Computed values

| compound | space group | case | method | remark | result | observed |
|---|---|---|---|---|---|---|
| AcLaS$_4$ | Cm | (010) face, 7.7 Å film | HISS+SOC | - | calculated E$_g$ 2.9 eV | - |
| Gd2S3-type Sc$_2$O$_3$ | Pnma | - | HSE06 | - | a 5.591 Å; b-axis length 3.044 Å; lattice parameter c 12.11 Å; volumetric mass density 4.443 g/cm³; average distance from each atom to its closest neighbor 2.087 Å; shortest nearest-neighbor distance 2.044 Å | Sc2O3 (cubic, Ia-3): density = 3.86 g/cm³ (293 K) |
| La2TaN3O | Immm | (100) surface, 5.9 Å film | HSE06 | - | average distance from each atom to its closest neighbor 2.131 Å; film thickness (nucleus to nucleus) 4.335 Å; shortest nearest-neighbor distance 1.947 Å | - |
| Ba5P4 | Cmce | (001) surface, 12.5 Å film | r²SCAN | - | ionisation energy 2.0 eV | - |
| Sc$_2$PdCu | Fm$\bar{3}$m | neutral Cu vacancy, 32-atom cell, from the pure elements | PBEsol | - | formation energy E$_f$ 1.0 eV | - |
| AgInSn | F$\bar{4}$3m | (110) face, 4.7 Å film | HSE06 | - | DOS within ~0.2 eV of E$_F$ 0.416 states/eV per atom | - |
| Nb4B2SnGe | P-6m2 | neutral Ge vacancy, 32-atom cell | PBEsol | - | DOS within ~0.4 eV of E$_F$ 0.495 states/eV per atom | - |
| V$_7$Mo$_2$ | C2/m | (001) face, 8.5 Å film | PBEsol | - | surface energy per unit area 3.0 J/m² | - |
| F6 Na1 Rh1 | #225 | (001) surface, 4.2 Å film | r²SCAN | - | maximum site-projected spin moment 1.107 μB | - |
| ZrFe | Pm$\bar{3}$m | neutral antisite Fe on the Zr sublattice, 32-atom cell | PBEsol+DMFT | - | largest local d moment surviving at long times in the paramagnet 2.597 μB; largest instantaneous d-electron local moment 2.818 μB | - |
| La3AlO | Cmcm | (100) surface, 7.6 Å film | PBEsol | - | DOS within ~0.2 eV of E$_F$ 1.154 states/eV per atom | - |
| Zr$_2$Pt$_2$GaBi | I$\bar{4}$2d | (110) face, 11.2 Å film | PET-OMat-S (machine-learned potential) | - | surface energy per unit area 1.4 J/m² | - |
| Cr2HfVN4 | R3m | - | HSE06 | doubtful: it includes the strain energy of another functional's geometry | formation energy from the elements -1.1 eV per atom | - |
| Sr$_4$Ag$_4$Te$_3$SBr$_4$ | I4mm | - | PBEsol | doubtful: the cell and its end members may not have kept one structure | energy of mixing ΔE$_{mix}$ (reference states: SrAgTeBr and SrAgSBr, both in space group P4/nmm) 1.531 meV per atom | - |
| BaCaRu2O8 | P-1 | - | HSE06 | - | a 5.400 Å; lattice parameter c 22.55 Å | - |
| SrNiCu$_2$Ga$_4$ | R$\bar{3}$m | (10$\bar{1}$0) face, 5.9 Å film | BEEF-vdW | - | DOS within ~0.2 eV of E$_F$ 0.413 states/eV per atom | - |
| ThFeH$_6$ | R$\bar{3}$m | neutral antisite Fe on the Th sublattice, 32-atom cell | DD-r2SCANH | - | calculated maximum bandgap in the neighbourhood of the Fermi energy 1.625 eV; calculated energy gap between occupied and unoccupied states 1.625 eV; total spin magnetic moment of the cell 4 μB; maximum site-projected spin moment 3.471 μB | - |
| Mo₂SSeTe₂ | P1 | iodine-on-selenium substitution (I_Se), 1 in 6 | rVV10 | - | substitutional energy 1.3 eV | - |
| Tl$_2$O$_2$ClBr | Pmm2 | two-dimensional (2D) nanosheet, 2 layers | LAK | - | calculated direct band gap 1.311 eV | - |
| Sr$_6$Pt$_2$Pd | - | (10$\bar{1}$0)-cut slab, about 13 Å thick (on the ordered crystal's own axes), with Cu for the outermost Pt | PBEsol | - | average distance from each atom to its closest neighbor 2.955 Å; separation of the outermost nuclei along the surface normal 10.81 Å; distance from a substituted site to the nearest host atom in the film 3.037 Å | - |
| Mg$_3$AlB$_8$ | P6/mmm | - | LDA (VWN) | - | DOS within ~0.4 eV of E$_F$ 0.189 states/eV per atom | - |
| Pd$_2$AuBi$_4$ | R$\bar{3}$m | neutral antisite Pd on the Au sublattice, 28-atom cell | r²SCAN | - | average outward relaxation of the first-neighbor shell around the defect -0.070 Å; maximum host-atom displacement 0.111 Å | - |
| TiRh3 | Pm-3m | Ca substituting for Rh, 1 in 24 | r2SCAN+SOC | - | DOS within ~0.4 eV of E$_F$ 0.828 states/eV per atom | - |
| TiV$_2$MoN$_4$ | P3m1 | neutral vanadium vacancy (site 2 of 2), 32-atom cell | HSE06 | - | DOS within ~0.4 eV of E$_F$ 0.189 states/eV per atom | - |